substitutional antimony on an niobium site in a-NbN, averaged over the different sites by r2SCAN meta-GGA (remark: not checked against measurements; a learned potential made the glass; some hops end in hardly any well; sites were chosen for an easy hop of the host's atom) -> barrier to hop into a neighbouring Nb vacancy 0.71 eV, activation energy of the vacancy hop relative to Nb's own (barrier difference less binding) -1.25 eV